DFT results

According to r2SCAN+U shifted to the HSE06 gap, monoclinic Fe1 La1 O6 Sn1 Zn1 (Pc, monoclinic) has a refractive index in the long-wavelength limit of 2.08, an ε_inf of 4.31, a refractive index at 589 nm of 2.14, a double refraction at long wavelengths of 0.040, a Δn(589 nm) of 0.044 and a constringence of 23.
At the r2SCAN+rVV10 level, monoclinic C14H12CdN8S2 (C2/c, monoclinic) shows an E_f of 0.01 eV atom⁻¹.
At the r2SCAN meta-GGA level, CaAl2TeO6 (C2/c) shows an electron band mass of 2.50 m0.
According to r2SCAN meta-GGA, monoclinic La4 Mn1 Zn1 (C2/m, monoclinic) has a main component Vzz of the EFG tensor at Mn of 1.68 ×10²¹ V/m², an EFG asymmetry (Mn) of 0.62, a magnitude of CQ(Mn) of 13.4 MHz, a highest-frequency Mn NQR line of 3.77 MHz, a main component Vzz of the EFG tensor at Zn of 1.83 ×10²¹ V/m² and an EFG asymmetry (Zn) of 0.36.
At the r2SCAN meta-GGA level, orthorhombic Na3 P11 (Pbcn, orthorhombic) shows an E_f of -0.32 eV atom⁻¹.
According to r2SCAN+rVV10, triclinic C2H12N2O16S3U2 (P1, triclinic) has a N 2p PDOS per atom integrated over occupied states of 4.1, a mean energy of the filled nitrogen 2p states measured from the valence band edge of -6.67 eV, a H 1s PDOS per atom integrated over occupied states of 0.6, a mean energy of the filled hydrogen 1s states measured from the valence band edge of -5.75 eV, a U 6d PDOS per atom integrated over occupied states of 1.7 and a mean energy of the filled uranium 6d states measured from the valence band edge of -3.69 eV.
According to r2SCAN meta-GGA, Co3Ga3Ge (R-3m) has a main component Vzz of the EFG tensor at Co of -2.16 ×10²¹ V/m², an EFG asymmetry (Co) of 0.63, a magnitude of CQ(Co) of 21.9 MHz, a highest-frequency Co NQR line of 4.50 MHz, a main component Vzz of the EFG tensor at Ga of 9.24 ×10²¹ V/m² and an EFG asymmetry (Ga) of 0.35.
According to r2SCAN meta-GGA, monoclinic Al7 Ga5 (C2/m, monoclinic) has an ε2 at 0.5 eV excluding the intraband (Drude) term of 344, an ε2 at 0.75 eV excluding the intraband (Drude) term of 182, an ε2 at 1 eV excluding the intraband (Drude) term of 90, an ε2 at 1.25 eV excluding the intraband (Drude) term of 52, an ε2 at 1.5 eV excluding the intraband (Drude) term of 30 and an ε2 at 2 eV excluding the intraband (Drude) term of 13.